zinc-blende ZnTe, indium atom occupying a zinc lattice site, charge state +1 | DFT (r2SCAN) | In–Te distance to the 4 nearest Te neighbors 2.80 angstrom | In–Te stretching force constant for the 4 nearest Te neighbors 5.0 eV/Å²